DFT results

Si: the Si(001) surface with 2 N and 2 H added, structure 241f8e
functional: PBEsol
energy change from the start: -2.22 eV